anatase TiO₂ co-doped with 1 Lu and 1 Ta on Ti sites per 16 formula units, lowest arrangement found, stress-free, space group Pm, the ideal anatase cell's axes a ≤ b; PBEsol (remark: not checked against measurements; includes local shifts around the defects); mean polar displacement of Ti along a: 0.008 Å; mean polar displacement of Ti along b: 0.000 Å; mean polar displacement of Ti along c: 0.001 Å
4H-silicon carbide (P6₃mc), (N_C–Si_C) defect complex, 4H polytype, charge +1, on the C site with 4 Si at 1.89 Å and the C site with 4 Si at 1.88 to 1.90 Å, atom: Si with 4 Si at 2.14 to 2.16 Å, part of the defect; HSE06 ΔSCF on r2SCAN geometries (remark: such values missed their lab check; the frozen core may make Si's shifts 10 to 20% too large); core-level Si 2p binding-energy shift (relative to the mean over Si's sites in the perfect crystal): -2.64 eV